Computed values

MnInF6 (P-1) by r2SCAN+U -> electrons per atom (filled shells, F 2p) 5.6, band centre from the valence band top (filled shells, F 2p) -3.71 eV
Cs2CdNiF6 (Fm-3m) by r2SCAN+U -> electrons per atom (filled shells, F 2p) 5.8, band centre from the valence band top (filled shells, F 2p) -2.15 eV
Ac2NiNpO8 (P-1) by r2SCAN+U -> electrons per atom (filled shells, Np 6d) 1.6, band centre from the valence band top (filled shells, Np 6d) -3.92 eV, electrons per atom (filled shells, Np 5f) 3.5, band centre from the valence band top (filled shells, Np 5f) -2.45 eV, electrons per atom (filled shells, O 2p) 4.6, band centre from the valence band top (filled shells, O 2p) -2.36 eV
LaU2O7 (P21/m) by r2SCAN+U -> electrons per atom (filled shells, La 5d) 1.1, band centre from the valence band top (filled shells, La 5d) -4.17 eV, electrons per atom (filled shells, La 4f) 0.2, band centre from the valence band top (filled shells, La 4f) -3.01 eV, electrons per atom (filled shells, U 6d) 1.5, band centre from the valence band top (filled shells, U 6d) -4.62 eV
C14H10ClN3S2 (P2_1) by r2SCAN+rVV10 -> electrons per atom (filled shells, C 2p) 2.7, band centre from the valence band top (filled shells, C 2p) -5.08 eV, electrons per atom (filled shells, H 1s) 0.7, band centre from the valence band top (filled shells, H 1s) -6.09 eV, electrons per atom (filled shells, N 2p) 3.4, band centre from the valence band top (filled shells, N 2p) -3.93 eV
KCeNiS3 (Cmcm) by r2SCAN -> electrons per atom (filled shells, K 3p) 6.0, band centre from the valence band top (filled shells, K 3p) -14.07 eV, electrons per atom (filled shells, Ce 5d) 2.2, electrons per atom (filled shells, Ce 4f) 1.1, band centre from the valence band top (filled shells, Ce 4f) -1.18 eV, electrons per atom (filled shells, Ni 3d) 8.6
Fe4SnSb12 (Im-3) by r2SCAN -> electrons per atom (filled shells, Sb 5s) 1.7, band centre from the Fermi level (filled shells, Sb 5s) -9.29 eV, electrons per atom (filled shells, Sb 5p) 3.3, band centre from the Fermi level (filled shells, Sb 5p) -3.11 eV
MoNiP (P-62m) by r2SCAN -> electrons per atom (filled shells, Mo 4d) 5.5, band centre from the Fermi level (filled shells, Mo 4d) -3.16 eV, electrons per atom (filled shells, Ni 3d) 8.8, band centre from the Fermi level (filled shells, Ni 3d) -2.90 eV, electrons per atom (filled shells, P 3p) 3.6, band centre from the Fermi level (filled shells, P 3p) -5.97 eV